one Pb atom on free-standing monolayer InSe with one Se vacancy in the upper face, where it lands from above | r²SCAN+rVV10 | net Bader charge of Pb: 0.16 e | Hirshfeld atomic spin moment, Pb: 0.82 μ_B | total spin moment M$_{tot}$: 2 μ_B | nearest-neighbor Pb–In distance: 3.08 Å
zinc blende ZnS, $\mathrm{Pb_{Zn}}$, charge +2, atom: Pb with 4 S at 2.52 Å, part of the defect | r2SCAN | net Bader charge on Pb in the ground state: 1.21 e